Computed values

an adlayer of Cp on Al-terminated Al3Ti(110), 1.4 nm² cell; r2SCAN+rVV10//rev-vdW-DF2 (remark: not checked against measurements); mean energy of formation per adsorbate from CH4(g) and H2(g) at 0.7 per nm² 5.94 eV; mean energy of formation per adsorbate from CH4(g) and H2(g) at 1.4 per nm² 5.95 eV; mean energy of formation per adsorbate from CH4(g) and H2(g) at 2.1 per nm² 5.99 eV; mean energy of formation per adsorbate from CH4(g) and H2(g) at 2.9 per nm² 6.05 eV; mean energy of formation per adsorbate from CH4(g) and H2(g) at 3.6 per nm² 6.14 eV; mean energy of formation per adsorbate from CH4(g) and H2(g) at 4.3 per nm² 6.21 eV
one N atom replacing one O atom in amorphous In-Ga oxide (In:Ga atomic ratio 1:1), O site originally coordinated by Ga (1.83 Å) and two In (2.09, 2.10 Å), EF at the CBM, referenced to ½N2 and ½O2; DFT (r2SCAN) (remark: a learned potential made the glass; not checked against measurements, and a related check on crystals missed; one site in one model); E_form, charge state -1 4.45 eV